DFT results

Within vdW-DF-C09, TaAsTe (space group Immm) is found to have an electronic DOS in a window of about ±0.2 eV centered on the Fermi energy of 0.499 states/eV per atom.
The (10-10) face of Mg3IrGa3Ge2 (space group #189) (5.9 Å film) was studied in DFT (r2SCAN), where its electronic DOS in a window of about ±0.2 eV centered on the Fermi energy equals 0.393 states/eV per atom.
Within HISS, the (100) face of Sc5Bi4Te (space group #87) (9.3 Å film) is found to have an electronic DOS in a window of about ±0.2 eV centered on the Fermi energy of 0.311 states/eV per atom.
The (11-20) surface of PtPd (space group P-6m2) (4.1 Å film) was studied in hybrid DFT (HSE06) (remark: doubtful), where its electronic DOS in a window of about ±0.2 eV centered on the Fermi energy equals 1.294 states/eV per atom.
Within DFT (r2SCAN), Cu2GeTe3 (space group #44) is found to have an electronic DOS in a window of about ±0.2 eV centered on the Fermi energy of 0.156 states/eV per atom.
Within WC, the (010) face of Ni7Al3 (space group #12) (3.6 Å film) is found to have an electronic DOS in a window of about ±0.2 eV centered on the Fermi energy of 1.090 states/eV per atom.
The (11-20) surface of TiNbC (space group R3m) (7.7 Å film) was studied in AM05, where its electronic DOS in a window of about ±0.2 eV centered on the Fermi energy equals 0.904 states/eV per atom.
Within mBEEF, HfTiN2 (space group #194) is found to have an electronic DOS in a window of about ±0.2 eV centered on the Fermi energy of 0.066 states/eV per atom.
The (010) face of ZrInSb2 (space group #38) (5.9 Å film) was studied in hybrid DFT (HSE06) (remark: doubtful), where its electronic DOS in a window of about ±0.2 eV centered on the Fermi energy equals 0.437 states/eV per atom.
Within HSE12s, the (10-10) surface of Ti3Nb3Ge2Si (space group P-62m) (5.9 Å film) is found to have an electronic DOS in a window of about ±0.2 eV centered on the Fermi energy of 0.868 states/eV per atom.
The (100) surface of CaCoSi (space group P4/nmm) (17.4 Å film) was studied in DFT-PBEsol, where its electronic DOS in a window of about ±0.2 eV centered on the Fermi energy equals 0.710 states/eV per atom.
Within r2SCAN+SOC, the (001) surface of CaIrIn4 (space group Pmma) (14.9 Å film) (remark: doubtful) is found to have an electronic DOS in a window of about ±0.2 eV centered on the Fermi energy of 0.480 states/eV per atom.